Simulation summary

Calculations on Ba2SiN2Cl2 [C2/m] (at 2 GPa) with DFT (r2SCAN) yield a K0 of 43 GPa.